gaseous Mg(OH)2 (name: dihydroxomagnesium) was studied in r2SCAN-D4//ωB97X-D3(BJ) (remark: not checked against measurements), where its vertical ionization energy equals 9.82 eV, its adiabatic ionization energy equals 9.90 eV, its adiabatic electron affinity equals 0.43 eV and its anion vertical detachment energy equals 0.93 eV.
Within CCSD(T)//ωB97X-D3(BJ), gaseous GaH3(py) (name: trihydrido(pyridine)gallium) (remark: not checked against measurements) is found to have a vertical ionization energy of 9.57 eV, an adiabatic ionization energy of 8.51 eV, a vertical electron affinity of 0.16 eV, an adiabatic electron affinity of 0.61 eV and an anion vertical detachment energy of 0.78 eV.
gaseous WH3 (name: tungsten trihydride) was studied in B2GP-PLYP-D3(BJ)//ωB97X-D3(BJ) (remark: not checked against measurements), where its vertical ionization energy equals 8.58 eV, its vertical electron affinity equals 0.40 eV, its adiabatic electron affinity equals 0.80 eV and its anion vertical detachment energy equals 1.43 eV.
Within r2SCAN-D4//ωB97X-D3(BJ), gaseous RhCp(PH3) (name: (cyclopentadienyl)(phosphine)rhodium) (remark: not checked against measurements; a ground state's spin is unsure) is found to have a vertical ionization energy of 6.42 eV, an adiabatic ionization energy of 6.17 eV, a vertical electron affinity of 0.62 eV and an adiabatic electron affinity of 0.99 eV.
Within CCSD(T)//ωB97X-D3(BJ), gaseous Al(MeCp)Me (name: methyl(methylcyclopentadienyl)aluminium) (remark: not checked against measurements) is found to have a vertical ionization energy of 5.99 eV, an adiabatic ionization energy of 4.96 eV, a vertical electron affinity of 0.39 eV, an adiabatic electron affinity (the anion is rearranged) of 1.12 eV and an anion vertical detachment energy (the anion is rearranged) of 2.04 eV.
Within PBE0-D3(BJ)//ωB97X-D3(BJ), gaseous Al2Me6 (name: trimethylaluminium dimer) is found to have a vertical ionization energy of 9.01 eV and an adiabatic ionization energy of 8.27 eV.
Within B2GP-PLYP-D3(BJ)//ωB97X-D3(BJ), gaseous MoO2(OMe)2 (name: dimethoxodioxomolybdenum) (remark: not checked against measurements; spin-contaminated) is found to have a vertical ionization energy of 10.84 eV.
gaseous CoCl2(OMe2) (name: dichloro(dimethyl ether)cobalt) was studied in ωB97M-V//ωB97X-D3(BJ) (remark: not checked against measurements), where its vertical ionization energy equals 9.72 eV, its adiabatic ionization energy equals 9.23 eV, its vertical electron affinity equals 1.38 eV, its adiabatic electron affinity (the anion is in loosely held pieces) equals 1.88 eV and its anion vertical detachment energy (the anion is in loosely held pieces) equals 2.91 eV.